First-principles data

DFT-LDA run on iron boride Fe7B3 [P63mc, #186] finished: electronic DOS in a window of about ±0.4 eV centered on the Fermi energy = 1.006 states/eV per atom, spin polarization near EF = -18.55 %, highest spin moment of any atom = 1.848 Bohr magnetons
hybrid DFT (HSE06) run on AlB2-type YB2 [P6/mmm, #191] finished: electronic DOS in a window of about ±0.4 eV centered on the Fermi energy = 0.247 states/eV per atom
hybrid DFT (HSE06) run on yttrium gold aluminum silicide YAu2Al4Si [P4/nmm, #129], neutral aluminum on the gold site (8-fold site), supercell of 32 atoms finished: electronic DOS in a window of about ±0.4 eV centered on the Fermi energy = 0.195 states/eV per atom
hybrid DFT (HSE06) run on tantalum niobium carbide Ta5NbC3 [P3m1, #156] finished: electronic DOS in a window of about ±0.4 eV centered on the Fermi energy = 0.209 states/eV per atom
HISS run on RuO2 [P42/mnm], Si substituting for O, 1 in 16 finished: electronic DOS in a window of about ±0.4 eV centered on the Fermi energy = 0.176 states/eV per atom
DFT (r2SCAN) run on niobium telluride Nb5Te4 [I4/m, #87], aluminum incorporated on the niobium sublattice (7-fold site), Al doping level: 6.67% (remark: doubtful: the cells may differ in a second way, such as a distortion that only some of them made, so their differences needn't come from the stated change) finished: electronic DOS in a window of about ±0.4 eV centered on the Fermi energy = 0.501 states/eV per atom
DFT (PBEsol) run on intermetallic Y3PdZn2 [P4/mmm, #123] finished: electronic DOS in a window of about ±0.4 eV centered on the Fermi energy = 0.700 states/eV per atom
DFT (r2SCAN) run on Ti3Cu4In [P4/mmm] finished: electronic DOS in a window of about ±0.4 eV centered on the Fermi energy = 0.646 states/eV per atom, spin polarization near EF = 11.66 %, highest spin moment of any atom = 0.961 Bohr magnetons
mBEEF run on intermetallic SrYGa4 [I-4m2, #119], lanthanum incorporated on the strontium sublattice, on 1 of 5 sublattice sites finished: electronic DOS in a window of about ±0.4 eV centered on the Fermi energy = 0.532 states/eV per atom
DFT (PBEsol) run on HfMo2N3 [P6322], neutral O interstitial, 36-atom cell finished: electronic DOS in a window of about ±0.4 eV centered on the Fermi energy = 0.353 states/eV per atom
DFT (r2SCAN) run on ZrPtGe [P63mc] finished: electronic DOS in a window of about ±0.4 eV centered on the Fermi energy = 0.241 states/eV per atom
mBEEF run on Ru2YAsP [Fmm2, #42] finished: electronic DOS in a window of about ±0.4 eV centered on the Fermi energy = 0.340 states/eV per atom